DFT results

crystal; space group; system; theory; remark; E_a(H₂S(g) dissociative adsorption, MLIP//MLIP) [eV]
ScNiGe3; Cmmm; (131) surface; PET-MAD, on structures that it relaxed and DFT didn't; on (131), with the saddle 0.60 eV below the gas; 0.00